Calculated properties

Q: What does RPBE//r2SCAN+rVV10 give for the removal of one surface atom as Mo(g) on S-covered Mo(100) at a coverage of 10.1 S atoms/nm², starting from the clean surface (A = 0.79 nm² per surface cell) (remark: not checked against measurements; an upper bound; r2SCAN+rVV10's magnetism here may be an artefact)?
A: The lowest removal energy found among the sites, with any ligands supplied by the surface is 6.21 eV.